Q: What does PBEsol on HSE06 geometries give for a Ge vacancy (charge -2; 6.3 Å into the Si0.75Ge0.25 from the interface; nearest its centre are Si at 1.3 Å, Si at 2.1 Å and Ge at 2.1 Å) in a stack of SiO2-capped Si0.75Ge0.25(001) pseudomorphically strained to silicon (remark: atoms' shifts narrowly missed their lab check; one small model of the interface; the alloy is an ordered stand-in)?
A: The defect-induced Si 2p core-level binding energy shift (initial-state approximation, mean of 3 atoms at 3.9 Å from the defect centre, lower-valued of 2 groups there) is -0.68 eV, the defect-induced chemical shift of the silicon 2p binding energy (initial state, one atom, higher-valued of 2 environments at 3.9 Å from the defect centre) is -0.63 eV and the defect-induced initial-state Si 2p CLS of a single atom at 4.3 Å from the centre of the defect is -0.52 eV.